First-principles data

We ran GGA-PBEsol on S-site As (As$_\text{S}$) in CsYbS$_{2}$ [P6$_{3}$/mmc, #194] (1 in every 16 substituted) and found that its DOS near E$_{F}$ (about ±0.4 eV) is 3.053 states/eV per atom.

When Si-site Sn (Sn$_\text{Si}$) in Y$_{2}$Fe$_{2}$CSi$_{2}$ [C2/m, #12] (1 in every 8 substituted) is calculated with GGA-PBEsol, the DOS near E$_{F}$ (about ±0.4 eV) is 0.500 states/eV per atom.

We ran HSE on a neutral Pd vacancy (site 1 of 5) in CrPd14Ga [P4/mmm] (32-atom cell) and found that its DOS near E$_{F}$ (about ±0.4 eV) is 0.573 states/eV per atom, its spin polarisation of the electronic states near the Fermi level is 44.42 % and its highest spin moment of any atom is 3.679 μ_B.

When a neutral Y monovacancy (V$_\text{Y}$) (site 1 of 2) in CaLaY$_{2}$Ru [P4/mmm, #123] (supercell of 30 atoms) is calculated with EV93, the DOS near E$_{F}$ (about ±0.4 eV) is 1.028 states/eV per atom.

We ran GGA-PBEsol on W$_{5}$Al$_{2}$C$_{3}$ [R$\bar{3}$m, #166] (remark: doubtful: the cell's symmetry or starting geometry may have kept it from a lower structure) and found that its DOS near E$_{F}$ (about ±0.4 eV) is 0.636 states/eV per atom.

In the lab, MnCo2Si (Fm-3m) shows an ordered moment of 3.57 μB (Heusler, for Mn). When L21 MnCo$_{2}$Si is calculated with MS-B86bl, the DOS near E$_{F}$ (about ±0.4 eV) is 0.308 states/eV per atom, the spin polarisation of the electronic states near the Fermi level is 97.84 % and the highest spin moment of any atom is 3.052 μ_B.

We ran rVV10 on Bi substituting for Se (next to 2 Ti and 1 Zr) in ZrTiSe4 [P2/m] (25% Bi) and found that its DOS near E$_{F}$ (about ±0.4 eV) is 0.576 states/eV per atom.

We ran v2-sregTM on B-site Al (Al$_\text{B}$) in Mg$_{2}$B [P$\bar{3}$m1, #164] (1 in every 18 substituted) and found that its DOS near E$_{F}$ (about ±0.4 eV) is 0.320 states/eV per atom.

We ran GGA-PBEsol on Mg$_{5}$Si$_{3}$ [I4/mcm, #140] and found that its DOS near E$_{F}$ (about ±0.4 eV) is 0.349 states/eV per atom.

We ran HSE on Fe-site Mg (Mg$_\text{Fe}$) in D019 Fe$_{3}$Ga (1 in every 18 substituted) and found that its DOS near E$_{F}$ (about ±0.4 eV) is 0.360 states/eV per atom, its spin polarisation of the electronic states near the Fermi level is -36.53 %, its net spin magnetic moment per cell is 46.74 μ_B and its highest spin moment of any atom is 3.011 μ_B.

We ran MGGAC on P-site Se (Se$_\text{P}$) (3-fold site) in VNiP [P$\bar{6}$2m, #189] (1 in every 9 substituted) and found that its DOS near E$_{F}$ (about ±0.4 eV) is 0.852 states/eV per atom.

When Bi substituting for Sb in Sr2Au2Sb [Immm] (25% Bi) is calculated with HISS, the DOS near E$_{F}$ (about ±0.4 eV) is 0.398 states/eV per atom.

We ran HSE12 on Lu-site Sr (Sr$_\text{Lu}$) in LuIr$_{3}$B$_{2}$ [P6/mmm, #191] (1 in every 6 substituted) and found that its DOS near E$_{F}$ (about ±0.4 eV) is 0.093 states/eV per atom.

When In$_{2}$NAs [Pmc2$_{1}$, #26] is calculated with optPBE-vdW, the DOS near E$_{F}$ (about ±0.4 eV) is 0.091 states/eV per atom.

We ran HISS on SnGe$_{6}$Si [Cm, #8] and found that its DOS near E$_{F}$ (about ±0.4 eV) is 0.007 states/eV per atom.

When a neutral Ge-on-Si antisite defect (Ge$_\text{Si}$) (next to 3 Ge, 3 Mo, 2 Si and 2 W) in WMoGe$_{2}$Si$_{2}$ [Amm2, #38] (supercell of 36 atoms) is calculated with r²SCAN, the DOS near E$_{F}$ (about ±0.4 eV) is 0.150 states/eV per atom.

We ran LAK on Hf substituting for Y in MgY2Sn9 [P4/mmm] (1 in 4) and found that its DOS near E$_{F}$ (about ±0.4 eV) is 0.421 states/eV per atom.

We ran r2SCAN+SOC on HfTi$_{5}$NbN$_{7}$ [Imm2, #44] and found that its DOS near E$_{F}$ (about ±0.4 eV) is 0.413 states/eV per atom.

When a neutral Sn monovacancy (V$_\text{Sn}$) in TaNbSn$_{4}$ [I4/mcm, #140] (supercell of 24 atoms) is calculated with GGA-PBEsol, the DOS near E$_{F}$ (about ±0.4 eV) is 0.598 states/eV per atom.

When Zr substituting for Ca in CaAu2Al [R-3m] (1 in 8) is calculated with SG4, the DOS near E$_{F}$ (about ±0.4 eV) is 0.459 states/eV per atom.

We ran TM on Zr$_{3}$Ir$_{2}$RhAl$_{3}$ [P31m, #157] and found that its DOS near E$_{F}$ (about ±0.4 eV) is 0.581 states/eV per atom.

We ran HSE on Zn substituting for Ni (site 2 of 3) in Sr2Ni4Ga3Sn [C222] (1 in 12) and found that its DOS near E$_{F}$ (about ±0.4 eV) is 0.418 states/eV per atom.

We ran MVS on Nb-site Zn (Zn$_\text{Nb}$) in 1T-niobium(IV) sulfide (x_Zn = 11.1%) and found that its DOS near E$_{F}$ (about ±0.4 eV) is 0.428 states/eV per atom.

We ran TPSS on Nb3MoN4 [P-6m2] and found that its DOS near E$_{F}$ (about ±0.4 eV) is 0.331 states/eV per atom.